Simulation summary

| Crystal | System | Theory | Ionization potential (IP) [eV] | experiment |
|---|---|---|---|---|
| rock-salt lithium fluoride | (001) slab, 10.0 Å film | DFT (PBEsol) | 7.67 | LiF (Fm-3m): ionisation energy 12.3 eV (approximate; called work function, vacuum level to valence band top) |